DFT results

* BP (F-43m) with C on 1.56% of the B sites (6.7×10²⁰ cm⁻³), periodic array of neutral dopants, at the undoped r2SCAN lattice, no spin-orbit coupling: r2SCAN (remark: not checked against measurements) Fermi energy measured from the bottom of the conduction band for rigid filling of the undoped host bands with as many electrons 0.193 eV, rigid-band density of states at the Fermi level of the undoped host at the same electron concentration 5.2e+21 per eV per cm³
* Pb2ZrTiO6 (space group R3m), Ir on Ti's site: r2SCAN (remark: this charge state isn't settled) nearest-neighbour Ir–O distance, charge state +4 1.88 Å, off-centre displacement of the Ir atom at charge +4 0.12 Å
* wurtzite AlN (space group P63mc), B on Al's site next to interstitial N, charge +2, spin 1/2, about Cs symmetry: r2SCAN on HSE06 geometries summed spin population Σρ(Al) 0.09 electrons, summed spin population Σρ(B) -0.01 electrons, summed spin population Σρ(N) 0.92 electrons
* amorphous oxide with a metal composition of In:Ga:Zn = 1:3:6, In atom (with a share of the trapped electrons; neighbours O at 2.07, 2.18, 2.27 and 2.44 Å; nearest metal Ga at 2.59 Å; 2.16 Å from the defect) at an O vacancy holding one H (charge -1; as H on metal; the missing O was bonded to 1 In, 1 Ga and 2 Zn; nearest metals Zn at 1.9 Å, Zn at 2.0 Å, Ga at 2.0 Å, In at 2.2 Å and Zn at 2.8 Å): HSE06 on r2SCAN geometries (remark: such values missed their lab check, which had only other elements; a learned potential made the glass; it may ionize in a larger cell; metals trap two of the electrons, and in HSE06 such forms are almost never as stable as charge +1; the sign means little, as η is near 1) indium-115 quadrupolar coupling C_Q 389 MHz, asymmetry parameter η of the electric field gradient tensor 0.89
* atomic O on the Ni/Si-terminated NiSi(010) surface, axes b < a < c, the most weakly bound atom of an adsorbed layer of 10.4 O atoms/nm² (6 per cell), with the others left on the surface, most stable site: rev-vdW-DF2 maximum displacement of a substrate atom due to all O atoms in the supercell 0.95 Å, lattice distortion energy of the host per cell, induced by all O atoms together 2.19 eV
* gaseous Mo(N(CH3)2)Br3: ωB97M-V//ωB97X-D3(BJ) (remark: the singlet is spin-contaminated, so the true gap may be twice this) spin-state splitting (singlet minus triplet) 29.8 kJ/mol
* the reaction Ru(CO)5* → Ru(CO)4* + CO* on Ru(0001): r2SCAN+rVV10//rev-vdW-DF2 (remark: this method puts whole depositions too far uphill; a ligand is bound by another atom than usual) reaction energy relative to isolated adsorbed species, without coadsorbate interactions -0.18 eV
* bare (110)-oriented tantalum surface, C atom (in C8H13Pt; bonded to 3 H and Pt) of reacted Pt(MeCp)Me3 (split into C8H13Pt (on Ta) and CH3 (on Ta)), θ = 0.81 nm⁻²: RPBE ΔSCF on r2SCAN+rVV10 geometries (remark: not checked against measurements; other products may be lower) C 1s binding energy plus the adsorbate-free surface's work function, minus the 1s binding energy of C bonded to 3 H and Pt in gas-phase Pt(MeCp)Me3 -1.23 eV
* reaction CoCp2* → Co(cyclo[CCHCHCHCH])(Cp)* + H* on Co/Si-terminated CoSi(100): harmonic transition-state theory on r2SCAN+rVV10//rev-vdW-DF2 (remark: the same calculation in rev-vdW-DF2 missed its lab check on barriers; an adsorbate's ring lies on the surface, and has nearly left its metal; the slab's lower magnetic state isn't used) log10 of the reverse rate constant in s⁻¹ at 300 °C, per site at unit coverages 0.6
* a-SiO2 with 4.1 surface OH sites per nm², band of the symmetric Si-Cl stretch of Cl bonded to Si (mixed with the skeletal bend at Si bonded to two Cl, O and Si; Si-Si stretch of Si bonded to three Cl and Si; the lower in wavenumber of 2 such; one mode per cell) at the reacting site after the step O-H* + Si2Cl6 → O-Si(SiCl3)Cl2* + HCl (SiCl3 = trichlorosilyl), cell area 1.5 nm²: PBEsol (remark: one small patch, and a learned potential made the glass; the product may have lower forms) average bond length for the stretching mode 2.045 Å
* otherwise clean silicon(001)-2×1 with a top layer of germanium, band of the antisymmetric Si-H stretch of SiH2 bonded to two Ge (one mode per cell) at the reacting site before the step SiH2* → SiH* + H* (bridging neighbouring atoms of two dimers in one row (Ge and Ge)), cell area 2.4 nm²: r2SCAN+rVV10 (remark: not checked against measurements) IIR per cell (E ⊥ surface) 36 km/mol
* cubic cobalt disilicide (CoSi2) (space group Fm-3m, cubic), fluorite structure, P = −2 GPa, (001)[110] shear, remaining stress components relaxed, shear stress and strain measured from the hydrostatically stretched reference: r2SCAN separation of the cobalt–silicon neighbours most extended by the load when sheared to 0% strain 2.308 Å, separation of the cobalt–silicon neighbours most extended by the load when sheared to 1.4% strain 2.314 Å, separation of the cobalt–silicon neighbours most extended by the load when sheared to 3.5% strain 2.324 Å, separation of the cobalt–silicon neighbours most extended by the load when sheared to 7% strain 2.341 Å, separation of the cobalt–silicon neighbours most extended by the load when sheared to 10.5% strain 2.357 Å
* amorphous indium zinc oxide with an atomic In:Zn ratio of 1:5, In atom (bonded to 6 O; 3.24 Å from the defect) at interstitial H (charge -1; as H on metal; nearest metals Zn at 1.7 Å, In at 1.9 Å, In at 2.8 Å, Zn at 2.8 Å and Zn at 2.9 Å): r2SCAN (remark: such values missed their lab check, which had only other elements; a learned potential made the glass; usually not the lowest form at this charge) indium-115 quadrupolar coupling C_Q 211 MHz, asymmetry parameter η of the electric field gradient tensor 0.48
* wurtzite zinc oxide (space group P6_3mc, hexagonal), palladium at the zinc position (Pd_{Zn}), charge 0, spin 1, about Cs symmetry, nucleus: Zn with 4 O at 1.97 to 1.98 Å, 3.2 Å from the atom with the most spin: PBEsol on HSE06 geometries (remark: the isotropic part lacks core polarization) ⁶⁷Zn isotropic hyperfine interaction A_iso -2.06 MHz, axial hyperfine parameter b(⁶⁷Zn) (where A∥ = a + 2b) -0.29 MHz
* transition state of the gas-phase reaction Hf(CH3O)(MeCp)2(CH3) + cyclo[OSiH2OSiH2] → Hf(OSiH2OSiH2(cyclo[C(CH3)CHCHCHCH]))(CH3O)(MeCp)(CH3), singlet path; second reactant: a molecular model of a siloxane ring of two Si; surface modeled: silica: ωB97X-D3(BJ) length of the forming Si–C bond 2.10 Å, Mayer bond order of the incipient Si···C bond 0.61
* one Rh-for-Al substitution 1.1 Å deep in Al3Ta(110) with Al termination: RPBE on rescaled rev-vdW-DF2 geometries (remark: the same calculation in rev-vdW-DF2 missed its lab check on pure metals) Rh_Al defect formation energy with chemical potentials from solid Rh and solid Al -0.23 eV, ΔE_seg (this site minus the equivalent site at 4.0 Å depth) -0.85 eV
* cubic magnesium oxide (MgO) (space group Fm-3m, cubic), aluminum at the magnesium position neighboring titanium at the magnesium position (Al_{Mg}–Ti_{Mg}), charge 0, spin 3/2, about C2v symmetry, nucleus: O with 6 Mg at 2.09 to 2.11 Å, 3.63 Å from the atom with the most spin, mean of 4 alike: PBEsol on HSE06 geometries (remark: not a gapped ground state in this method) isotropic hyperfine parameter a for ¹⁷O -7.79 MHz, ¹⁷O anisotropic hfi parameter (A∥ − a)/2 -0.27 MHz, quadrupolar coupling constant χ of oxygen-17 -0.37 MHz, Voronoi atomic spin population ρ 0.008 electrons
* Pt(CH3)3Cp adsorbed on Pt(111): r2SCAN+rVV10//rev-vdW-DF2 (remark: the same calculation in rev-vdW-DF2 missed its lab check on binding energies) ΔG of adsorption at 200 °C and a pressure of 10 Pa, harmonic adsorbate model -0.27 eV, ΔG of adsorption at 300 °C and a pressure of 10 Pa, harmonic adsorbate model 0.02 eV, ΔG of adsorption at 400 °C and a pressure of 10 Pa, harmonic adsorbate model 0.30 eV
* HfO2:(Ca,W) in the polar Pca2₁ phase, on 6.25% and 6.25% of cation sites respectively, 0 GPa, one Hf28Ca2W2O64 quasirandom supercell, spatially uniform +P to −P switching, tetragonal pathway: LDA (remark: the same calculation in r2SCAN+rVV10 missed its lab check; real films switch at far lower fields) theoretical intrinsic coercivity from the steepest slope of the polarization-reversal path, forward 13.0 MV/cm, backward intrinsic coercive field (maximum-slope estimate from the switching path) 15.0 MV/cm
* 4H-silicon carbide, antisite carbon on the silicon sublattice neighboring antisite carbon on the silicon sublattice (C_{Si}–C_{Si}), 4H polytype, charge +1, C1 symmetry, local vibrational mode: the highest of 5: PBEsol at r2SCAN's lattice (remark: may lie within the host's longitudinal optical band) harmonic wavenumber 1006 cm-1
* pristine TiN(100), one impact of a neutral 25 eV O atom, perpendicular impact aimed 0.1 Å from the highest Ti atom, trajectory 0.10 Å from an Ti 0.2 Å deep and 0.10 Å from an N 2.2 Å deep, slab temperature 0 K, depth increasing into the slab from zero at the host's highest atom, negative above it: r2SCAN molecular dynamics (remark: the pseudopotentials make the closest collision's repulsion too high; one trajectory, not a mean) kinetic energy carried by the projectile 23.7 fs into the trajectory 11.07 eV
* initially bare hexagonal La2O3(0001), after replacing 1.7 O per nm² by 2 Br each, 1.20 nm² cell: r2SCAN+rVV10 (remark: from a provisional projection) average La-O back-bond ICOHP before surface modification (bonds that stay intact, surface La that receives 1 added Br) -3.15 eV, mean ICOHP of the intact La–O back bonds after modification, for surface La bonded to 1 added Br -3.26 eV
* HfZrO4 (space group Pc), F on O's site next to Mg on Hf's site, polar orthorhombic phase, Hf and Zr in alternate (001) planes, charge 0, spin 1/2, on the O site with 1 Hf and 2 Zr at a mean 2.11 Å, about C1 symmetry, nucleus: Zr with 7 O at 2.01 to 2.27 Å, 2.27 Å from the atom with the most spin: DD-PBE0 on HSE06 geometries (remark: this charge is never the stable one; the isotropic part lacks core polarization) ⁹¹Zr dipolar hyperfine term T (A∥ = a_iso + 2T) 0.27 MHz
* the reaction Co(CH2CHCH2)(CO)3* + O* → Co(CH2CHCH)(CO)3* + OH* on Co(0001): RPBE//rev-vdW-DF2 (remark: this method puts whole depositions too far uphill; a ligand is bound by another atom than usual) reaction energy relative to isolated adsorbed species, without coadsorbate interactions 0.06 eV